Simulation summary

Formula, Space group, Theory, Result, expt.
senarmontite (Sb₂O₃), -, r2SCAN+rVV10 shifted to the HSE06 gap, n(0) 2.12; clamped-ion dielectric permittivity ε(∞) 4.49; real refractive index (589 nm) 2.19; Vd 21; energy at which direct absorption first reaches 1 per micrometre 4.34 eV; calculated E_onset − Eg 0.21 eV, "refractive index = 2.087 (senarmontite, at 589 nm)"
AlSe, R-3m, r2SCAN+rVV10 shifted to the HSE06 gap, n(0) 2.48; clamped-ion dielectric permittivity ε(∞) 6.13; real refractive index (589 nm) 2.64; Δn(λ → ∞) 0.093; optical anisotropy Δn (589 nm) 0.090; energy at which direct absorption first reaches 1 per micrometre 3.00 eV, -
SiSe₂, No. 36, r2SCAN+rVV10 shifted to the HSE06 gap, n(0) 2.49; clamped-ion dielectric permittivity ε(∞) 6.18; real refractive index (589 nm) 2.64; Δn(λ → ∞) 0.038; optical anisotropy Δn (589 nm) 0.039; energy at which direct absorption first reaches 1 per micrometre 2.56 eV, -
C14H14ClN3O2, P21, r2SCAN+rVV10 shifted to the HSE06 gap, n(0) 1.80; clamped-ion dielectric permittivity ε(∞) 3.24; real refractive index (589 nm) 1.87; Δn(λ → ∞) 0.369; optical anisotropy Δn (589 nm) 0.441; Vd 15, -
dellaite (Ca₆Si₃O₁₃H₂), -, r2SCAN shifted to the HSE06 gap, n(0) 1.66; clamped-ion dielectric permittivity ε(∞) 2.76; real refractive index (589 nm) 1.68; Δn(λ → ∞) 0.013; optical anisotropy Δn (589 nm) 0.014; Vd 63, "refractive index = 1.661 (dellaite, at 589 nm, triclinic)"
rubidium gallium arsenide RbGaAs, No. 12, r2SCAN+rVV10 shifted to the HSE06 gap, n(0) 3.00; clamped-ion dielectric permittivity ε(∞) 8.98; real refractive index (589 nm) 3.49; Δn(λ → ∞) 0.484; optical anisotropy Δn (589 nm) 0.746; energy at which direct absorption first reaches 1 per micrometre 1.22 eV, -
SrAg2CuCl6, P1, r2SCAN+rVV10 shifted to the HSE06 gap, n(0) 2.01; clamped-ion dielectric permittivity ε(∞) 4.04; Δn(λ → ∞) 0.336; optical anisotropy Δn (589 nm) 1.317; energy at which direct absorption first reaches 1 per micrometre 1.85 eV; calculated E_onset − Eg 0.01 eV, -
C₁₀H₁₀N₂NaO₄ReS₂, No. 2, r2SCAN+rVV10 shifted to the HSE06 gap, n(0) 1.92; clamped-ion dielectric permittivity ε(∞) 3.71; real refractive index (589 nm) 1.99; Δn(λ → ∞) 0.335; optical anisotropy Δn (589 nm) 0.385; Vd 19, -
ErYO₄H₂, No. 6, r2SCAN shifted to the HSE06 gap, n(0) 1.83; clamped-ion dielectric permittivity ε(∞) 3.34; real refractive index (589 nm) 1.85; Δn(λ → ∞) 0.048; optical anisotropy Δn (589 nm) 0.050; Vd 52, -
C7H5MgNO5, P21/c, r2SCAN+rVV10 shifted to the HSE06 gap, n(0) 1.73; clamped-ion dielectric permittivity ε(∞) 2.98; real refractive index (589 nm) 1.76; Δn(λ → ∞) 0.268; optical anisotropy Δn (589 nm) 0.302; Vd 27, -
lithium calcium molybdenum oxide Li₃Ca₂MoO₆, No. 12, r2SCAN+U shifted to the HSE06 gap, n(0) 2.00; clamped-ion dielectric permittivity ε(∞) 4.02; real refractive index (589 nm) 2.05; Δn(λ → ∞) 0.094; optical anisotropy Δn (589 nm) 0.070; energy at which direct absorption first reaches 1 per micrometre 2.06 eV, -
Ba₂OSe, No. 129, r2SCAN+rVV10 shifted to the HSE06 gap, n(0) 2.11; clamped-ion dielectric permittivity ε(∞) 4.45; real refractive index (589 nm) 2.20; Δn(λ → ∞) 0.030; optical anisotropy Δn (589 nm) 0.048; Vd 15, -
strontium tin selenide SrSn₂Se₃, No. 164, r2SCAN+rVV10 shifted to the HSE06 gap, n(0) 3.49; clamped-ion dielectric permittivity ε(∞) 12.2; real refractive index (589 nm) 4.47; Δn(λ → ∞) 0.128; optical anisotropy Δn (589 nm) 0.805; energy at which direct absorption first reaches 1 per micrometre 1.30 eV, -
Hg3RuO2F6, P-3m1, r2SCAN+rVV10 shifted to the HSE06 gap, n(0) 1.80; clamped-ion dielectric permittivity ε(∞) 3.26; real refractive index (589 nm) 1.85; Δn(λ → ∞) 0.145; optical anisotropy Δn (589 nm) 0.163; energy at which direct absorption first reaches 1 per micrometre 2.48 eV, -
W₂CuYBa₄O₁₂, No. 123, r2SCAN shifted to the HSE06 gap, n(0) 2.19; clamped-ion dielectric permittivity ε(∞) 4.78; real refractive index (589 nm) 2.32; Δn(λ → ∞) 0.006; optical anisotropy Δn (589 nm) 0.017; energy at which direct absorption first reaches 1 per micrometre 2.42 eV, -
MnLi₂SiO₄, No. 7, r2SCAN+U shifted to the HSE06 gap, n(0) 1.67; clamped-ion dielectric permittivity ε(∞) 2.78; real refractive index (589 nm) 1.69; Δn(λ → ∞) 0.012; optical anisotropy Δn (589 nm) 0.013; Vd 54, -
rubidium cerium tantalum oxide RbCeTa₂O₇, No. 123, r2SCAN+U shifted to the HSE06 gap, n(0) 1.92; clamped-ion dielectric permittivity ε(∞) 3.69; real refractive index (589 nm) 1.96; Δn(λ → ∞) 0.050; optical anisotropy Δn (589 nm) 0.051; Vd 35, -
C₁₂H₁₉Ga, No. 2, r2SCAN+rVV10 shifted to the HSE06 gap, n(0) 1.72; clamped-ion dielectric permittivity ε(∞) 2.94; real refractive index (589 nm) 1.75; Δn(λ → ∞) 0.178; optical anisotropy Δn (589 nm) 0.203; Vd 28, -
C₅H₉Al₃FN₂O₁₂P₃, No. 2, r2SCAN+rVV10 shifted to the HSE06 gap, n(0) 1.56; clamped-ion dielectric permittivity ε(∞) 2.44; real refractive index (589 nm) 1.57; Δn(λ → ∞) 0.091; optical anisotropy Δn (589 nm) 0.097; Vd 59, -
plutonium tin bromide PuSnBr₅, No. 11, r2SCAN+rVV10 shifted to the HSE06 gap, n(0) 2.06; clamped-ion dielectric permittivity ε(∞) 4.23; real refractive index (589 nm) 2.12; Δn(λ → ∞) 0.087; optical anisotropy Δn (589 nm) 0.108; Vd 19, -
CsHgAsCl6, P312, r2SCAN+rVV10 shifted to the HSE06 gap, n(0) 1.89; clamped-ion dielectric permittivity ε(∞) 3.57; real refractive index (589 nm) 1.96; Δn(λ → ∞) 0.020; optical anisotropy Δn (589 nm) 0.027; Vd 18, -
Na2Cd(SO4)2, C2/c, r2SCAN shifted to the HSE06 gap, n(0) 1.60; clamped-ion dielectric permittivity ε(∞) 2.56; real refractive index (589 nm) 1.61; Δn(λ → ∞) 0.019; optical anisotropy Δn (589 nm) 0.020; Vd 75, -
lead aluminum osmium oxide PbAlOsO₆, No. 149, r2SCAN shifted to the HSE06 gap, n(0) 3.35; clamped-ion dielectric permittivity ε(∞) 11.2; real refractive index (589 nm) 2.72; Δn(λ → ∞) 0.268; optical anisotropy Δn (589 nm) 0.077; energy at which direct absorption first reaches 1 per micrometre 0.89 eV, -
SbBO₃, No. 2, r2SCAN+rVV10 shifted to the HSE06 gap, n(0) 1.96; clamped-ion dielectric permittivity ε(∞) 3.83; real refractive index (589 nm) 2.01; Δn(λ → ∞) 0.151; optical anisotropy Δn (589 nm) 0.179; Vd 26, -